Calculated properties

Formula  Space group  System  Method  Mean binding energy of H in the voids [eV]  Swelling on filling with H [%]  H atoms taken up per formula unit  Energy above rivals once filled with H [meV per atom]  Volume that each H atom adds [Å³]
AlGaCo4U4  P4/m  element: H  PBEsol  0.12  10.0  4  150  4.1